Calculated properties

According to r²SCAN+rVV10, C7H8N2O3S [P-1] has a C$_{11}$ of 18.5 GPa, a C$_{12}$ of 16.8 GPa, a C$_{13}$ of 9.1 GPa, a C$_{22}$ of 65.7 GPa, a C$_{23}$ of 14.3 GPa and a C$_{33}$ of 30.0 GPa.
According to r2SCAN, Ta2Rh4Zn3 [C2/m] has a bulk modulus of 208 GPa.